Simulation summary

MACE-MPA-0 (machine-learned potential) gives LaCu7O12 (Im-3) a lowest optical-branch frequency at the BZ center (negative for an imaginary mode) of 114.3 cm⁻¹.
MACE-MPA-0 (machine-learned potential) gives SnMn2F6 (P-31m) a lowest optical-branch frequency at the BZ center (negative for an imaginary mode) of 88.87 cm⁻¹.
HSE12s predicts that EuCu2Al (R-3m) has a lowest optical-branch frequency at the BZ center (negative for an imaginary mode) of 64.07 cm⁻¹.
DFT-PBEsol predicts that TaCu (P4/nmm) has a lowest optical-branch frequency at the BZ center (negative for an imaginary mode) of 86.27 cm⁻¹.
SevenNet-0 (machine-learned potential) gives IrCu5 (Cmmm) a lowest optical-branch frequency at the BZ center (negative for an imaginary mode) of 115.2 cm⁻¹.
rev-vdW-DF2 gives Li2TeBr6 (R-3) a lowest optical-branch frequency at the BZ center (negative for an imaginary mode) of 64.21 cm⁻¹.
GFN1-xTB (tight binding) predicts that TiSi3C4 (Amm2) has a lowest optical-branch frequency at the BZ center (negative for an imaginary mode) of 161.7 cm⁻¹.
PET-OMat-S (machine-learned potential) predicts that SrFe2Ga5 (Immm) has a lowest optical-branch frequency at the BZ center (negative for an imaginary mode) of 15.87 cm⁻¹.
DFT (LDA) predicts that TaCd (Cmme) has a lowest optical-branch frequency at the BZ center (negative for an imaginary mode) of 35.36 cm⁻¹.
MACE-MPA-0 (machine-learned potential) predicts that CaIrIn (Pnma) has a lowest optical-branch frequency at the BZ center (negative for an imaginary mode) of 51.41 cm⁻¹.
SevenNet-l3i5 (machine-learned potential) gives BaZn2O3 (Immm) a lowest optical-branch frequency at the BZ center (negative for an imaginary mode) of 84.55 cm⁻¹.
PBEsol+D3(BJ) gives CS2 (Pnma) a lowest optical-branch frequency at the BZ center (negative for an imaginary mode) of 24.37 cm⁻¹.